Computed values

* Zr₄N₅ (zirconium nitride) (C2/m), neutral zirconium vacancy defect (Vac_Zr) (site 1 of 2), 27-atom cell, N-rich: r²SCAN energy of formation 2.60 eV
* As₃Sc₄Te (Cmmm), sulfur substituting for tellurium (S_Te), 1 in 4: PET-MAD-S 1.6 (machine-learned potential) substitution energy E_sub -1.48 eV
* Y8P3Te4Se (R-3m): r2SCAN+SOC density of states within about 0.4 eV of the Fermi energy 0.360 states/eV per atom
* LiNbO3-type MgO₃Ti: DD-r2SCANH theoretical band gap 5.72 eV; vs lab value: MgO3Ti (geikielite, R-3): band gap 3.7 eV
* Au₂Ga₂NiPdPt₂ (P4mm): r2SCAN+rVV10 theoretical band gap 0.00 eV
* Ca-Pd-Au compound CaPd₂Au₄ (I4/mmm): HSE06 formation energy per atom -0.45 eV per atom
* Cl₃FK₂V (010) (Immm), 12.2 Å film: HSE12s (remark: not the ground state) E_vac − E_CBM 1.28 eV
* Ni-Au-Cu compound NiAu₅Cu₆ (Cmmm), (010) slab, 11.7 Å film: HSE06 theoretical band gap 0.00 eV
* O₂S₂SnSr₂ (C2/m), bromine substituting for sulfur (Br_S), 1 in 8: r2SCAN+D3(BJ) substitution energy E_sub 0.97 eV
* Au-Cu compound AuCu₃ (Pmmm), (110) slab, 8.6 Å film: r²SCAN density of states within about 0.2 eV of the Fermi energy 0.300 states/eV per atom
* Ru-Pt-Al compound Ru₂PtAl₃ (Cmmm), (100) slab, 8.4 Å film: LDA work function Φ 5.10 eV
* SbSc₂Te (112̄0) (R3m), 6.0 Å film: r²SCAN density of states within about 0.2 eV of the Fermi energy 0.626 states/eV per atom